PBEsol predicts that the band of the wag of SiH2 bonded to two Si (mixed with the twist of SiH2 bonded to two Si; rock of SiH3 bonded to Si; one mode per cell) at the reacting site after the step Si2H6(g) → Si2H5* + H* (at the two atoms of one dimer (bare Si and bare Si)) on clean Si0.5Ge0.5(001)(2×1) (2.5 nm² cell) (remark: not checked against measurements; the product may have lower forms; rough, from few k-points) has an IR intensity per cell summed over both in-plane directions of 140 km/mol. harmonic transition-state theory on rev-vdW-DF2 predicts that (CH3)2NNH2* dissociation to CH3N(CH2)NH2* and H* on the Ru(0001) surface at a Cp precoverage of 1.9 nm⁻² (1.59 nm² cell) (remark: this method missed its lab check on clean surfaces' barriers; any barrier to entering the layer is left out; may be too fast, as any rise to the separated fragments isn't counted) has a log10 γ (reaction probability per gas-phase collision with the surface, no blocking by the layer, 300 °C) of -0.1. B3LYP-D4/C-PCM predicts that the SiO2 model cluster Si(OH)2F-OSi(OH)3 at the third transition state of its silicon–oxygen bond cleavage by H3PO4 in aqueous medium (4 further explicit waters, etchant at 1 mol/L, associative path; at this point: Si-O breaks) has a Si-O bond distance (bond to the leaving group) of 2.161 Å and an imaginary frequency magnitude of 59 1/cm. r2SCAN ΔSCF on r2SCAN+rVV10 geometries predicts that a C atom (in C8H20N3W; bonded to 3 H and C; one of 6 alike) of the adsorbed product of the step N-W(NtBu)2(NMe2)* + NH3 → N-W(NtBu)2(NH2)* + HNMe2 (earlier: W(NtBu)2(NMe2)2 binds at N-H and loses NMe2 as HNMe2) on (0001) surface of β-Si3N4 with NH2 and NH coverages of 6.0 and 6.0 nm⁻² (coverage 0.67 per nm²) (remark: not checked against measurements; the product may have lower forms) has a core-level C 1s binding-energy shift (relative to C bonded to 3 H and C in gaseous W(NtBu)2(NMe2)2) of -0.92 eV, an initial-state part of the C 1s shift (relative to C bonded to 3 H and C in gaseous W(NtBu)2(NMe2)2) of -0.14 eV and a final-state (screening) part of the C 1s shift (relative to C bonded to 3 H and C in gaseous W(NtBu)2(NMe2)2) of -0.78 eV.